Simulation summary

SrCuAg in I-4m2 / r²SCAN / mean Bader basin volume (Sr): 20.6 Å³ / mean Bader basin volume (Cu): 23.8 Å³ / mean Bader basin volume (Ag): 29.7 Å³
Cs2Ce2TeS3 in P3m1 / r2SCAN+rVV10 / mean Bader basin volume (Cs): 38.2 Å³ / mean Bader basin volume (Ce): 21.5 Å³ / mean Bader basin volume (Te): 46.0 Å³ / mean Bader basin volume (S): 34.8 Å³
Bi3Sb2 in Cm / r2SCAN+rVV10 / mean Bader basin volume (Bi): 33.1 Å³ / mean Bader basin volume (Sb): 34.5 Å³
FeWO4Cl in P4/nmm / r2SCAN+U+rVV10 / mean Bader basin volume (Fe): 8.2 Å³ / mean Bader basin volume (W): 11.1 Å³ / mean Bader basin volume (O): 16.5 Å³ / mean Bader basin volume (Cl): 29.3 Å³